{"formula": "gaseous BCl(OMe)", "case": "name: chloro(methoxo)boron", "xc": "binary-encounter-Bethe (BEB) theory on Hartree-Fock orbitals with an ωB97M-V threshold", "remark": "not checked against measurements", "electron-impact ionisation rate coefficient for Maxwellian electrons at kT = 2 eV [m³/s]": 2.6e-16, "electron-impact ionisation rate coefficient for Maxwellian electrons at kT = 3 eV [m³/s]": 1.8e-15, "electron-impact ionisation rate coefficient for Maxwellian electrons at kT = 5 eV [m³/s]": 1.1e-14, "electron-impact ionisation rate coefficient for Maxwellian electrons at kT = 10 eV [m³/s]": 5.8e-14}
{"formula": "ferroelectric LiTaO3", "sg": "R3c", "case": "Ru on Ta's site", "xc": "DFT-HSE06", "remark": "less sure for a partly filled d or f shell; the host's gap is unsure", "transition level ε(+1/0) measured from the VBM [eV]": 1.27, "donor ionization energy (+1/0) [eV]": 4.21, "acceptor ionization energy (0/−1) [eV]": 2.80, "transition level ε(0/−1) measured down from the CBM [eV]": 2.69, "transition level ε(−1/−2) measured from the VBM [eV]": 3.50, "transition level ε(−1/−2) measured down from the CBM [eV]": 1.98}
{"formula": "a rearranged form of amorphous InGaZnO4 with OH, after replacing 6.9 OH per nm² by F", "case": "1.16 nm² cell", "xc": "HSE06//r2SCAN+rVV10", "remark": "one patch of a glass that a learned potential made", "vacuum-referenced VBM of the slab's upper half [eV]": -9.18, "E_CBM − E_vac for the slab's top half [eV]": -5.68}
{"formula": "amorphous Al2O3 film surface with an areal OH density of 7.2/nm²", "case": "reaction O-[C4H12NSi]* + Hf(NMe2)4 → O-Hf(NMe2)3* + [C4H12NSi]NMe2 (Hf(NMe2)4 = tetrakis(dimethylamido)hafnium) at a full inhibitor layer of bis(dimethylamino)dimethylsilane (bound by SiMe2(NMe2)2 + H* → SiC4H12N* + C2H7N; 1.8 per nm²), 1.11 nm² cell", "xc": "HSE06-D3(BJ)//r2SCAN+rVV10", "remark": "not checked against measurements; one patch of a glass that a learned potential made; the slab has a lower form", "E(adsorbed products) − E(separated reactants) [eV]": 0.78, "reaction energy to the fully separated products, referenced to the separated reactants [eV]": -0.40}
{"formula": "amorphous Si3N4 network", "case": "reaction Si-N + HCl → Si-Cl + H-N of one molecule with one Si-N bond, at one 1.68 Å bond picked as typical, with the attacked Si bonded to 4 N, and the leaving N to 3 Si at angles of 126° and 137° to the bond", "xc": "PBE0-D3(BJ) on r2SCAN+rVV10 geometries", "remark": "a learned potential made the glass", "computed supercell bandgap at the Γ point prior to insertion of the molecule [eV]": 5.20}
{"formula": "B segregant at the Ta-terminated Ir(111)/WC-type TaN(0001) coincidence interface", "case": "one solute atom per 1.02 nm², matched at 16:13 surface cells, rotated by 13.9°, TaN strained by 2.7% and 2.7%", "xc": "DFT-PBEsol", "remark": "the same calculation in r2SCAN missed its lab check; an idealized interface, with no sites tried inside the TaN; the conductor would break within itself first", "change in Griffith work of interfacial separation per solute atom (Rice-Wang, negative if embrittling), solute on the TaN fracture surface [eV]": 0.04}
{"formula": "SiBrCl* dissociation to SiBr* + Cl* over Si-terminated TiSi(210) (lattice constants b < c < a)", "xc": "rev-vdW-DF2", "breaking Cl-Si bond distance at the TS [Å]": 2.92, "rigid-slab imaginary frequency at the first-order saddle point, given as a positive number [cm⁻¹]": 86, "net Bader charge of the adsorbate at the transition state [e]": -0.82, "zero-point vibrational energy correction to the forward reaction barrier [eV]": -0.02}
{"formula": "amorphous HfO2 with 6.7 OH per nm²", "case": "surface Hf atom (bonded to 6 O, and to N of the adsorbate; 3.2 Å below the adsorbate-free surface's top heavy atom) beside intact adsorbed HNMe2, coverage 0.84 per nm²", "xc": "HSE06 ΔSCF on r2SCAN+rVV10 geometries", "remark": "its lab check passed, but had no case like this; one small patch, and a learned potential made the glass; its calibration, in a metal, may not carry over; less sure for a transition metal in a compound", "Hf 4f7/2 BE (vs. E_vac of the adsorbate-free surface, one-point calibration to experiment) [eV]": 20.70}
{"formula": "complex of SiCl3 with NH3 produced in the gas-phase abstraction reaction between SiHCl3 and NH2", "case": "doublet", "xc": "ωB97M-V//ωB97X-D3(BJ)", "remark": "not checked against measurements", "enthalpy relative to the separated reactants at 298 K [kJ mol⁻¹]": -93.9}
{"formula": "adsorbate-free Rh (111) facet", "case": "C atom (bonded to 3 H and N; one of 4 alike) of intact adsorbed SiMe2(NMe2)2, coverage 1.01 per nm²", "xc": "PBEsol ΔSCF on r2SCAN+rVV10 geometries", "remark": "its lab check passed, but had no case like this", "binding energy Eb of the carbon 1s level with respect to the Fermi energy after calibration to one experimental line [eV]": 285.54}
{"formula": "gaseous Si(vinyl)Cl3", "case": "name: trichloro(vinyl)silane", "xc": "ωB97M-V//ωB97X-D3(BJ)", "ΔE for cation relaxation from the neutral equilibrium structure [eV]": -0.61}
{"formula": "3C-SiC", "case": "Cu at an interstitial site, charge +1, no free-carrier scattering, 1e20 defects/cm³", "xc": "r2SCAN + T-matrix and Boltzmann transport", "remark": "this method missed its lab check on dopants that give free carriers; the defect's scattering is probably a little low; may not be converged in the phonon mesh", "κL at 200 K [W/m-K]": 311, "κL at 400 K [W/m-K]": 179, "κL at 600 K [W/m-K]": 128}
{"formula": "the aqueous cleavage of the Si-O bond of Si(OH)2F-OSiH3 (a cluster model of SiO2) by water (helped by H3PO4)", "case": "3 further explicit waters, etchant at 1 mol/L, associative path", "xc": "PBE0-D3(BJ)/SMD//B3LYP-D4", "remark": "this method missed its lab check", "G_rel of the 4th TS (Si–O bond-breaking step, 25 °C, separated reactants as reference) [kJ mol⁻¹]": 51.2, "ΔGPC relative to isolated reactants (T = 25 °C) [kJ mol⁻¹]": 17.7}
{"formula": "reaction Ti(CH3NCH2)(N(CH3)2)3* → Ti(N(CH3)2)3* + CH3NCH2* on Si-terminated C49-TiSi2(021) (axes a < c < b)", "xc": "r2SCAN+rVV10//rev-vdW-DF2", "remark": "the same calculation in rev-vdW-DF2 missed its lab check; the saddle has no imaginary mode on a rigid slab; the barrier may be too low, as DFT didn't follow the whole path", "activation energy from the adsorbed reactant [eV]": 1.35}
{"formula": "Mg at the coincidence interface between Cu(111) and bcc Ta(110)", "case": "one solute atom per 0.78 nm², matched at 14:10 surface cells, rotated by 10.2°, Ta strained by 3.1% and -2.7%", "xc": "DFT-r2SCAN", "remark": "not checked against measurements; an idealized interface, with no sites tried inside the Ta", "minimum segregation energy over all sites, relative to a substitutional site in bulk Cu (negative if bound) [eV]": -0.16}
{"formula": "Lu5Tl3", "sg": "P63/mcm", "case": "r2SCAN structure", "xc": "DFT-PBEsol", "Fermi velocity averaged over the Fermi surface [×10⁵ m/s]": 1.96}